{"compound": "O vacancy with added S near the interface of HfO2/SiO2 on Si0.75Ge0.25(001) strained to Si", "system": "in a-SiO₂, 0.1 Å from Si₀.₇₅Ge₀.₂₅/SiO₂ interface 1 at the top Si₀.₇₅Ge₀.₂₅(001) surface", "method": "HISS", "remark": "one site in one model; not checked against measurements", "passivation reaction energy (negative if exothermic) exchanging atoms with orthorhombic S8 (Fermi level at mid-gap of Si0.75Ge0.25) [eV]": -1.00, "passivation reaction energy (negative if exothermic) from H2S, releasing H2 (Fermi level at mid-gap of Si0.75Ge0.25) [eV]": -0.50}
{"compound": "a Si dangling bond (backed by two Si and one O) with added S near the interface of HfO2/SiO2 on Si(001)", "system": "0.6 Å into the Si from interface 1, the upper (001) face of Si against SiO2", "method": "r2SCAN", "remark": "one site in one model; the site was built around H, so may be tight; a lower structure may be missing; not checked against measurements", "passivation reaction energy (negative if exothermic) exchanging atoms with orthorhombic S8 (Fermi level at mid-gap of Si) [eV]": -0.94, "passivation ΔE (exothermic negative) for reaction with H₂S giving off H₂, Fermi level at gap center of silicon [eV]": -0.65}
{"compound": "Si dangling bond (backed by two N and one O) with added S near the interface of SiO2 on Si3N4", "system": "in the amorphous Si₃N₄, 0.7 Å away from interface 2", "method": "HSE06", "remark": "one site in one model; the site was built around H, so may be tight; a lower structure may be missing; not checked against measurements", "passivation ΔE (exothermic negative) for atom exchange with orthorhombic S₈, Fermi level at mid-gap in amorphous Si₃N₄ [eV]": -0.69, "ΔE for passivation by H₂S with H₂ released, negative if exothermic, EF at mid-gap of a-Si₃N₄ [eV]": -0.26}
{"compound": "V_O–S complex near the a-La₂O₃/a-SiO₂ interface", "system": "in the amorphous La₂O₃, 0.5 Å away from interface 1", "method": "HISS", "remark": "one site in one model; not checked against measurements", "passivation ΔE (exothermic negative) for atom exchange with orthorhombic S₈, Fermi level at mid-gap in amorphous La₂O₃ [eV]": -2.50, "ΔE for passivation by H₂S with H₂ released, negative if exothermic, EF at mid-gap of a-La₂O₃ [eV]": -2.01}